{"compound": "ZrSiTe", "space_group": "P4/nmm", "system": "+0.5% biaxial strain in the (100) plane", "method": "PET-OMat-S+D3(BJ) (machine-learned potential)", "remark": "without LO-TO splitting", "top zone-centre optical mode [cm⁻¹]": 345}
{"compound": "HfTiVN3", "space_group": "C2/c", "method": "DFT-PBE", "mean atomic volume [Å3/atom]": 10}